First-principles data

PBEsol gives the (11-20) surface plane of MnFeNi [P3m1] (4.9 Å thick layer) (remark: doubtful) a calculated VBM–CBM gap of 0.00 eV.
HSE03 predicts that LiCuHBr [R3m] has a calculated VBM–CBM gap of 3.52 eV.
PBEsol gives ordered CdAs0.5P1.5 [C2] a calculated VBM–CBM gap of 0.62 eV.
PBE gives the (100) surface plane of MnFeNi2 [I-4m2] (7.1 Å thick layer) a calculated VBM–CBM gap of 0.00 eV.
PBE+D3(BJ) predicts that W2MoS5Se [Cm] has a calculated VBM–CBM gap of 0.82 eV.
HSE06@PBE predicts that a nanosheet of HfSSe [P2/m] (3 monolayers) has a calculated VBM–CBM gap of 1.41 eV.
PW91 predicts that the (001) surface plane of pyrite FeS2 [Pa-3] (8.0 Å thick layer) (remark: doubtful) has a calculated VBM–CBM gap of 0.52 eV.
PBEsol predicts that the (010) surface plane of Ta2O5 [Cmmm] (6.4 Å thick layer) has a calculated VBM–CBM gap of 1.96 eV. In experiments on bulk Ta2O5 (phase not stated), the band gap is 3.9 eV.